A Si dangling bond (backed by three Si, a model of the Pb1 centre) with added CH3 near the interface of Si$_{4}$O$_{5}$N$_{2}$/Si(001) interface (1.1 Å into the Si from interface 2) was studied in HSE06 hybrid DFT (remark: one site in one model; shallow levels aren't counted; a lower structure may be missing; its depth differs with its charge), where its stable charge state throughout the Si band gap equals 0.00 e.
Within r2SCAN meta-GGA, interstitial Mn at the 90° Shockley partial in Si (space group Fd-3m) (Burgers vector 1/6⟨112⟩, line along ⟨110⟩, glide plane (111), core structure: glide set, with the single-period reconstruction, one defect per 15.4 Å of line) (remark: this method missed its lab check; the clean core has a lower form, which was corrected for) is found to have a binding energy to the dislocation (positive = attractive) at a Fermi level 0.08 eV above the VBM of 0.45 eV and a binding energy to the dislocation (positive = attractive) at a Fermi level 0.59 eV above the VBM of 0.60 eV.